Computed values

formula; space group; system; functional; remark; result
gaseous AsHBr⁻; -; singlet, anion of: bromohydridoarsenic; ωB97X-D3(BJ); -; "harmonic frequency 1 of 3 (lowest to highest) 248 1/cm; harmonic frequency 2 of 3 (lowest to highest) 706 1/cm; harmonic frequency 3 of 3 (lowest to highest) 2155 1/cm"
interstitial O₂ molecule in amorphous In-Ga-Zn oxide (In:Ga:Zn = 2:1:2); -; -; HISS; "a learned potential made the glass; not checked against measurements, and a related check on crystals missed"; "σ[ε(0/-2)] across void-adjacent sites 0.24 eV; σ[ε(0/-1)] across void-adjacent sites 0.23 eV; σ[ε(-1/-2)] across void-adjacent sites 0.28 eV"
InGaZnO4 (R3m) with F on 2.78% of the O sites (1.4×10²¹ cm⁻³); -; crystal with Ga and Zn in separate layers, periodic array of neutral dopants, site beside 1 Ga and 3 Zn, at the undoped r2SCAN lattice, site symmetry m, no spin-orbit coupling; HSE06 on r2SCAN geometries; "this method missed its lab check; another form is close in energy, and other methods may prefer it"; "optical effective mass along the c axis (undoped host, rigid bands, same electron concentration) 0.534 m_0; rigid-band optical mass m*_opt perpendicular to c of the undoped crystal at matched electron density 0.424 m_0"
ZrCp(NMe2)3 adsorbed on bare rutile TiO2(110); -; coverage 0.87 per nm², reacted: split into ZrC9H17N2 (on O and Ti) and C2H6N (on Ti), 1 Zr-N bond opened; r2SCAN+rVV10; "not checked against measurements; depends on the slab's thickness; other products may be lower"; reaction energy for chemisorption from the gas, with reaction at the surface (negative = exothermic) -4.28 eV
La2MgNi2; P4/mbm; r2SCAN structure; HSE06; -; "ρλ along the a axis at constant λ 20.9 ×10⁻¹⁶ Ω m²; resistivity–mean free path product for transport along c, constant-λ approximation 14.9 ×10⁻¹⁶ Ω m²; ρλ product (constant mean free path, from the direction-averaged conductivity) 18.4 ×10⁻¹⁶ Ω m²"
monoclinic hafnium oxide; P2₁/c; rhenium incorporated on the hafnium sublattice (ReHf), spin-polarized, total moment 2 μB at charge state -1 and 3 μB at charge state -2; DD-r2SCAN; "a lower electronic state was found; one charge is never the lowest (negative U); the spin is unsure; from an extrapolated curve; such values missed their lab check"; E_rel (q = -2, from the q = -1 geometry) 3.46 eV
methylated a-SiO₂ slab modeling SiOCH, bearing 2.8 Si-CH₃ groups and 1.4 OH groups per nm²; -; "reaction O-H* + Ru(tmm)(CO)3 → O-Ru(CO)3(tmm·H)* (Ru(tmm)(CO)3 = tricarbonyl(trimethylenemethane)ruthenium) at a full inhibitor layer of pivalic acid (bound by tBuCOOH + OH* → C5H9O2* + H2O; 0.7 per nm²), lateral cell area: 1.45 nm²"; optB88-vdW//r2SCAN+rVV10; "not checked against measurements; one patch of a glass that a learned potential made; the slab may have a lower form"; "transition-state energy relative to the separated reactants 0.65 eV; activation energy from the adsorbed state 1.40 eV; transition-state destabilization by the inhibitor (positive if raised), inhibited minus uninhibited surface at their respective best sites 0.42 eV; reaction energy from the separated reactants to the adsorbed products -0.39 eV"
gas-phase FeF homolysis to Fe and F; -; -; CCSD(T)//ωB97X-D3(BJ); "not checked against measurements; a ground state's spin is unsure"; bond dissociation energy (BDE) at 0 K 4.71 eV
amorphous gallium zinc oxide with an atomic Ga:Zn ratio of 1:1; -; "Zn atom (bonded to 4 O; 2.75 Å from the defect) at interstitial H (charge +1; as a hydroxyl; nearest metals Ga at 2.4 Å, Ga at 2.5 Å, Ga at 2.5 Å, Zn at 2.6 Å and Zn at 2.7 Å)"; r2SCAN; "such values missed their lab check; a learned potential made the glass"; "⁶⁷Zn quadrupole coupling constant (C_Q) -10.9 MHz; EFG asymmetry parameter η 0.71"
amorphous Al₂O₃ film surface with an areal OH density of 7.2/nm²; -; full inhibitor layer of chlorotrimethylsilane (bound by SiMe3Cl + H* → SiC3H9* + HCl), inhibitor coverage 2.7 nm⁻² (molecules), 1.11 nm² cell; ωB97M-V//r2SCAN+rVV10; "r2SCAN+rVV10 missed its lab check on layers' densities and losses; one patch of a glass that a learned potential made; the slab has a lower form"; "total reaction energy of the layer divided by its number of molecules -0.45 eV; reaction energy of putting back the most weakly held molecule -0.45 eV"
glassy Si₂N₂O; -; reaction Si-O + H2 → Si-H + H-O of one molecule with one Si-O bond, single typical site: bond length 1.64 Å, Si under attack with 1 O and 3 N neighbors, departing O with 2 Si neighbors and a bond angle of 157°; transition-state theory on r2SCAN+rVV10; "not checked against measurements; a learned potential made the glass; no tunnelling or back reaction"; "log10(A/s⁻¹) at 25 °C (ZPE term included in A) 12.6; log₁₀ k (k in s⁻¹, from the reactant complex, 400 °C) -8.4; log10 per-bond rate (s⁻¹, equilibrated with 1 bar of gas, 400 °C) -15.1; log10(A/s⁻¹) at 400 °C (ZPE term included in A) 12.4; log₁₀ k (k in s⁻¹, from the reactant complex, 900 °C) 0.3; log10 per-bond rate (s⁻¹, equilibrated with 1 bar of gas, 900 °C) -5.8"
cubic diamond (carbon); -; substitutional tellurium impurity (TeC), charge state +2, free-carrier scattering neglected, defect concentration 1 × 10²⁰ cm⁻³; PBEsol (partly with r2SCAN force constants) + T-matrix and Boltzmann transport; "the same calculation in r2SCAN missed its lab check on dopants that give free carriers; from a small supercell, whose images affect the defect strongly"; "kL (T = 200 K) 610 W/(m·K); kL (T = 400 K) 441 W/(m·K); kL (T = 600 K) 400 W/(m·K)"
reaction Mo(PhEt)2* → Mo(cyclo[C(CHCH3)CHCHCHCHCH])(PhEt)* + H* on Mo(110) precovered with 4.6 NH per nm²; -; 1.75 nm² cell, PhEt: ethylbenzene; rev-vdW-DF2; this method missed its lab check on clean surfaces' barriers; "forward activation barrier from the adsorbed reactant 0.18 eV; transition-state destabilisation relative to the clean surface, both energies referenced to the gas (positive = less stable) 0.83 eV"
the gas-phase dissociative ionization e⁻ + InCl(OH)2 → In(OH)2⁺ + Cl + 2 e⁻; -; -; ωB97M-V//ωB97X-D3(BJ); not checked against measurements; 0 K thermochemical threshold energy 11.48 eV
the reaction HCHO(g) → 1/2 CO2(g) + 1/2 CH4(g); -; -; r2SCAN+rVV10//rev-vdW-DF2; not checked against measurements; "ΔE_elec of reaction -1.45 eV; thermodynamic driving force as ΔG of reaction at 200 °C, each gas at 1 bar -1.31 eV; thermodynamic driving force as ΔG of reaction at 300 °C, each gas at 1 bar -1.29 eV; thermodynamic driving force as ΔG of reaction at 400 °C, each gas at 1 bar -1.28 eV"
CaTl3; Pm-3m; r2SCAN structure; r2SCAN+SOC + Boltzmann transport with a constant relaxation time; the same calculation in r2SCAN missed its lab check on Hall coefficients for a constant mean free path; ordinary low-field Hall coefficient RH at 295 K (negative for electrons) -3.60 ×10⁻¹⁰ m³/C